DFT results

amorphous SiO<sub>2</sub> with a methylated surface, used as a model of SiOCH, having 2.8 Si-CH<sub>3</sub> and 1.4 OH per square nanometer, reaction RuCpEt(CO)2 → Ru(C5H5)Et(CO)* + CO (RuCpEt(CO)2 = dicarbonyl(cyclopentadienyl)(ethyl)ruthenium), 10 Pa gas pressure, 1.45 nm² cell
functional: transition-state theory on optB88-vdW//r2SCAN+rVV10
remark: r2SCAN+rVV10 missed its lab check on sticking probabilities; one patch of a glass that a learned potential made; the slab may have a lower form; with estimated vibrations
log10 of the net rate per site in s⁻¹, ignoring competing reactions (150 °C): -15.7
log10 of the net rate per site in s⁻¹, ignoring competing reactions (250 °C): -12.8
log10 of the net rate per site in s⁻¹, ignoring competing reactions (350 °C): -10.9
log10 of the net rate per site in s⁻¹, ignoring competing reactions (450 °C): -9.6

Mo (110), bare, reaction Mo(CO)6 → Mo(CO)6* (between the inhibitors) at a full inhibitor layer of C6H6 (bound by C6H6 → C6H5* + ½ H2; 2.6 per nm²), 10 Pa gas pressure, 1.54 nm² cell
functional: transition-state theory on rev-vdW-DF2//r2SCAN+rVV10
remark: not checked against measurements; from a constrained structure, not a true saddle; the inhibitors move aside, over an unknown barrier; the top may be a constrained point on the way into the layer; with estimated vibrations
log10 of the net rate per site in s⁻¹, ignoring competing reactions (150 °C): -6.7
log10 of the net rate per site in s⁻¹, ignoring competing reactions (250 °C): -5.8
log10 of the net rate per site in s⁻¹, ignoring competing reactions (350 °C): -5.1

hydroxylated monoclinic ZrO<sub>2</sub>(-111) facet bearing 4.5 bridging OH groups per square nanometer, reaction O-H* + HfCl4 → O-HfCl3* + HCl at a full inhibitor layer of aniline (bound by aniline + OH* → C6H6N* + H2O; 2.3 per nm²), 10 Pa gas pressure, 1.33 nm² cell
functional: transition-state theory on ωB97M-V//r2SCAN+rVV10
remark: not checked against measurements; an unconfirmed saddle; the separated products may be too high; with estimated vibrations
log10 of the net rate per site in s⁻¹, ignoring competing reactions (150 °C): 4.2
log10 of the net rate per site in s⁻¹, ignoring competing reactions (250 °C): 4.1
log10 of the net rate per site in s⁻¹, ignoring competing reactions (350 °C): 4.1

pristine C54-TiSi<sub>2</sub>(001), reaction [C5H4N]* + Ru(tmm)(CO)3 → [C5H4N]Ru(tmm)(CO)2* + CO (Ru(tmm)(CO)3 = tricarbonyl(trimethylenemethane)ruthenium) at a full inhibitor layer of pyridine (bound by pyridine → C5H4N* + H*; 3.8 per nm²), less one molecule per cell,, 10 Pa gas pressure, 1.57 nm² cell
functional: transition-state theory on r2SCAN+rVV10
remark: not checked against measurements; a structure isn't fully relaxed; an upper limit; from a constrained structure, not a true saddle; the final products' energy is unknown; the slab has a lower form; the true top may be higher; with estimated vibrations
log10 of the net rate per site in s⁻¹, ignoring competing reactions (150 °C): -25.9
log10 of the net rate per site in s⁻¹, ignoring competing reactions (250 °C): -21.4
log10 of the net rate per site in s⁻¹, ignoring competing reactions (350 °C): -18.3

amorphous Si3N4 with 4.3 NH2 and 4.3 NH per nm², carrying the product of N-H* + Ru(C6H6)(chd) → N-Ru(C6H6)(chd·H)*, reaction Ru(C6H6)(chd·H)* + H2 → RuH(C6H6)* + chd·H2, 10 Pa gas pressure, 1.16 nm² cell
functional: transition-state theory on HSE06-D3(BJ)//r2SCAN+rVV10
remark: not checked against measurements; a lower path may exist; a spin crossing wasn't calculated; its edge-sharing tetrahedra may be unusually reactive; one patch of a glass that a learned potential made; other bonds change too; the precursor's own reaction is doubtful; the product can fall back, so it assumes a further step that takes 1 s; the slab has a lower form; with estimated vibrations
log10 of the net rate per site in s⁻¹, ignoring competing reactions (150 °C): -4.6
log10 of the net rate per site in s⁻¹, ignoring competing reactions (250 °C): -5.6
log10 of the net rate per site in s⁻¹, ignoring competing reactions (350 °C): -3.9
log10 of the net rate per site in s⁻¹, ignoring competing reactions (450 °C): -2.3

a-HfO<sub>2</sub> (6.7 OH/nm²), reaction O-H* + Hf(MeCp)2Me(OMe) → O-Hf(MeCp)2(OMe)* + CH4 (Hf(MeCp)2Me(OMe) = methoxo(methyl)bis(methylcyclopentadienyl)hafnium) at a full inhibitor layer of aniline (bound by aniline + OH* → C6H6N* + H2O; 4.2 per nm²), 10 Pa gas pressure, 1.19 nm² cell
functional: transition-state theory on rev-vdW-DF2//r2SCAN+rVV10
remark: not checked against measurements; a surface atom is drawn up, over an unknown barrier; from a constrained structure, not a true saddle; one patch of a glass that a learned potential made; the final products' energy is unknown; with estimated vibrations
log10 of the net rate per site in s⁻¹, ignoring competing reactions (150 °C): -38.9
log10 of the net rate per site in s⁻¹, ignoring competing reactions (250 °C): -32.4
log10 of the net rate per site in s⁻¹, ignoring competing reactions (350 °C): -27.9

a-Al<sub>2</sub>O<sub>3</sub> (7.2 OH/nm²), reaction O-H* + MoO2Cl2 → O-MoO2Cl* + HCl at a full inhibitor layer of butyl(dimethylamino)dimethylsilane (bound by SiMe2(nBu)(NMe2) + H* → SiC6H15* + C2H7N; 2.7 per nm²), less one molecule per cell,, 10 Pa gas pressure, 1.11 nm² cell
functional: transition-state theory on HSE06-D3(BJ)//r2SCAN+rVV10
remark: not checked against measurements; one patch of a glass that a learned potential made; the reference layer relaxed to a lower form; the slab has a lower form; with estimated vibrations
log10 of the net rate per site in s⁻¹, ignoring competing reactions (250 °C): 1.7
log10 of the net rate per site in s⁻¹, ignoring competing reactions (400 °C): 1.1
log10 of the net rate per site in s⁻¹, ignoring competing reactions (550 °C): 0.7

W (110), bare, reaction C2H5S* → C2H5* + S* at a full inhibitor layer of diethyl sulfide (bound by Et2S → C2H5S* + C2H5*; 2.7 per nm²), simulation cell cross-section 1.48 nm²
functional: transition-state theory on optB88-vdW//r2SCAN+rVV10
remark: r2SCAN+rVV10 missed its lab check on layers' densities and losses; the loss may only thin the layer; the product can fall back, so it assumes a further step that takes 1 s; the products may lie far above their lowest places
log10 of the net rate per site in s⁻¹, ignoring competing reactions (150 °C): 9.6
log10 of the net rate per site in s⁻¹, ignoring competing reactions (250 °C): 7.9
log10 of the net rate per site in s⁻¹, ignoring competing reactions (350 °C): 6.6
log10 of the net rate per site in s⁻¹, ignoring competing reactions (450 °C): 5.7

bare TiN(100), reaction [C5H7O2]* + Ru(dmbd)(CO)3 → [C5H7O2]Ru(dmbd)(CO)2* + CO (Ru(dmbd)(CO)3 = tricarbonyl(2,3-dimethylbutadiene)ruthenium) at a full inhibitor layer of acetylacetone (enol) (bound by Hacac → C5H7O2* + ½ H2; 3.4 per nm²), less one molecule per cell,, 1.78 nm² cell, gas at 10 Pa
functional: transition-state theory on r2SCAN+rVV10
remark: not checked against measurements; from a constrained structure, not a true saddle; its electronic state is in doubt; the final products' energy is unknown; with estimated vibrations
log10 of the net rate per site in s⁻¹, ignoring competing reactions (150 °C): -29.7
log10 of the net rate per site in s⁻¹, ignoring competing reactions (250 °C): -24.7
log10 of the net rate per site in s⁻¹, ignoring competing reactions (350 °C): -21.3

bare Ru(0001), reaction HfI4 → HfI3* + I* at a full inhibitor layer of 3-hexyne (bound by hexyne → C6H9* + ½ H2; 3.2 per nm²), less one molecule per cell,, 1.57 nm² cell, gas at 10 Pa
functional: transition-state theory on r2SCAN+rVV10
remark: not checked against measurements; from a constrained structure, not a true saddle; other bonds change too; the inhibitors move aside, over an unknown barrier; the rate leaves out the wait in a deeper state, so may be far too fast; the top may be a constrained point on the way into the layer; with estimated vibrations
log10 of the net rate per site in s⁻¹, ignoring competing reactions (150 °C): 0.5
log10 of the net rate per site in s⁻¹, ignoring competing reactions (250 °C): 0.2
log10 of the net rate per site in s⁻¹, ignoring competing reactions (350 °C): 0.1

a-TiO<sub>2</sub> (4.1 OH/nm²), reaction O-H* + SiMe2(NMe2)2 → O-SiMe2(NMe2)* + HNMe2 (SiMe2(NMe2)2 = bis(dimethylamino)dimethylsilane), 10 Pa gas pressure, 1.46 nm² cell
functional: transition-state theory on optB88-vdW//r2SCAN+rVV10
remark: r2SCAN+rVV10 missed its lab check on sticking probabilities; one patch of a glass that a learned potential made; the saddle may be that of another motion
log10 of the net rate per site in s⁻¹, ignoring competing reactions (150 °C): 4.3
log10 of the net rate per site in s⁻¹, ignoring competing reactions (250 °C): 3.5
log10 of the net rate per site in s⁻¹, ignoring competing reactions (350 °C): 2.2
log10 of the net rate per site in s⁻¹, ignoring competing reactions (450 °C): 1.2

Cu (111), bare, reaction Ru(EtCp)2 → Ru(EtCp)* + EtCp* (Ru(EtCp)2 = bis(ethylcyclopentadienyl)ruthenium) at a full inhibitor layer of trichloro(propyl)silane (bound by Si(nPr)Cl3 → SiC3H7Cl2* + Cl*; 2.0 per nm²), less one molecule per cell,, 10 Pa gas pressure, 1.48 nm² cell
functional: transition-state theory on r2SCAN+rVV10
remark: not checked against measurements; an unconfirmed saddle; the inhibitors move aside, over an unknown barrier; the product can fall back, so it assumes a further step that takes 1 s; with estimated vibrations
log10 of the net rate per site in s⁻¹, ignoring competing reactions (150 °C): -6.3
log10 of the net rate per site in s⁻¹, ignoring competing reactions (250 °C): -7.3
log10 of the net rate per site in s⁻¹, ignoring competing reactions (350 °C): -8.2